Simulation summary

compound	system	method	remark	result
gas-phase reaction SiMe3(NEt2) + H2O → SiMe3(OH) + HNEt2	-	PBE0-D3(BJ)	not checked against measurements	reaction enthalpy at 298 K -46.3 kJ/mol; reaction entropy at 298 K and 1 bar 30 J/(mol K)
gas-phase reaction Si(NEtMe)(OMe)3 → Si(NEtMe)(OMe)2 + OMe	-	a collision-limit estimate on r2SCAN-D4//PBE0-D3(BJ)	not checked against measurements	log10 of an upper bound on the high-pressure rate constant in s⁻¹ (200 °C) -32.7; log10 of an upper bound on the high-pressure rate constant in s⁻¹ (300 °C) -23.6; log10 of an upper bound on the high-pressure rate constant in s⁻¹ (400 °C) -17.2
sinoite (Si2N2O)	Al at the Si position, charge 0, spin 1/2, about C1 symmetry, nucleus: O with 2 Si at 1.61 to 1.64 Å, 2.72 Å from the atom with the most spin	DD-PBE0 on HSE06 geometries	-	isotropic ¹⁷O hyperfine coupling a -4.42 MHz; axial ¹⁷O hyperfine coupling b (A∥ = a + 2b) -4.88 MHz; quadrupole coupling eQVzz/h of ¹⁷O -5.44 MHz; net spin on the atom (in its Voronoi cell) 0.025 electrons
polar orthorhombic (Pca21) HfO2 with Gd on 12.5% of the cation sites, Ti on 6.25% of the cation sites and compensating vacancies on 3.12% of the O sites	stress-free, one quasi-random Hf26Gd4Ti2O62 cell, single domain, axis 1 the long one and 3 along the polarization as counted from fluorite	DFT-PBEsol	not checked against measurements; the polar phase is strongly distorted	elastic constant C44 74 GPa; elastic constant C55 66 GPa; elastic constant C66 87 GPa
otherwise H-passivated Si(001)-2×1 surface	reaction SiH3CH3(g) → SiH3* + CH3* (dissociative adsorption) at neighbouring atoms of two dimers in one row (bare Ge and bare Ge), surface supercell of 2.36 nm²	r2SCAN+rVV10	-	length of the new Si-Ge bond in the product 2.38 Å; length of the new C-Ge bond in the product 1.97 Å
the reaction Al(dmap)(CH3)* → Al(dmap)* + CH3* on Ni(111)	dmap: 1-dimethylamino-2-propoxide	optB88-vdW//rev-vdW-DF2	this method puts whole depositions too far uphill	reaction energy (each species adsorbed separately) -0.10 eV
CH2NH(a) → CH2N(a) + H(a) on the Si-terminated (111) face of CoSi2	-	harmonic transition-state theory on rev-vdW-DF2	this method missed its lab check on barriers	log10 of the forward rate constant in s⁻¹ (200 °C) 0.5; log10 of the forward rate constant in s⁻¹ (300 °C) 2.8; log10 of the forward rate constant in s⁻¹ (400 °C) 4.4; log10 of the backward rate constant in s⁻¹ (300 °C, per site at unit coverages) 2.3; log10 of the reaction probability per collision from the gas (300 °C) -1.6
α-quartz SiO2	pair made of an O vacancy defect and Hf at the Si position, q = 0	DFT-r2SCAN	the vacancy's electrons may be shared out unevenly	Bader charge of Si (one atom 2.1 Å from the defect's centre) 1.99 e; Bader charge of O (mean over 2 atoms 2.2 Å from the defect's centre) -1.42 e; Bader charge of O (one atom 2.3 Å from the defect's centre) -1.43 e; Bader charge of O (one atom 3.0 Å from the defect's centre) -1.62 e; Bader charge of O (one atom 3.2 Å from the defect's centre) -1.62 e; Bader charge of O (mean over 2 atoms 3.3 Å from the defect's centre) -1.62 e
a-Si3N4 slab terminated by NH2 (4.3 nm⁻²) and NH (4.3 nm⁻²)	methoxytrimethylsilane adsorbed, A = 1.16 nm², P = 10 Pa	transition-state theory on HSE06-D3(BJ)//r2SCAN+rVV10	not checked against measurements; one patch of a glass that a learned potential made; the slab has a lower form	log10 of the equilibrium fractional coverage by the intact molecule, ignoring reactions (250 °C) -6.6
lithium- and vanadium-codoped wurtzite AlN, with 16.7% and 16.7% of cation sites occupied, respectively	0 GPa, Al32Li8V8N48 quasirandom supercell, single configuration	DFT-r2SCAN	not checked against measurements	lattice constant a 3.156 Å; lattice constant c 4.954 Å
Al2O3 in the amorphous state	reaction Al-O + H2 → Al-H + H-O of one molecule with one Al-O bond, single 1.72 Å bond picked for low TS energy, attacked Al 4-fold coordinated by O, leaving O 3-fold coordinated by Al with its other bonds at 127° and 148° to this one	rev-vdW-DF2 on r2SCAN+rVV10 geometries	barely checked against measurements; a learned potential made the glass; other bonds change too; probably about 0.2 eV too low, to judge by coupled cluster on molecules; the search is unsure in glasses with a metal; the attacked bond doesn't fully break; includes a lasting rearrangement of the glass; a higher saddle may lie on the way	transition-state energy (relative to the free gas and the empty glass) 1.13 eV
gas-phase ion-pair formation e⁻ + SiH2(OSiMe3) → SiH2⁻ + OSiMe3⁺ (rearranged) + e⁻	-	r2SCAN-D4//ωB97X-D3(BJ)	not checked against measurements	thermochemical threshold energy at 0 K 9.40 eV